DFT results

formula & system & theory & remark & d_Cl-B [Å] & Cl–Al(surf) bond length [Å] & perpendicular height above the outermost heavy atom of the adsorbate-free substrate [Å] \\
\hline
bare Al(111) slab & Cl atom (in BCl2; bonded to B, and to Al of the surface) of the adsorbed product of the step BCl3 → BCl2* + Cl*, surface coverage 0.91 nm⁻² & r2SCAN+rVV10 & the product may have lower forms & 1.91 & 2.44 & 2.5 \\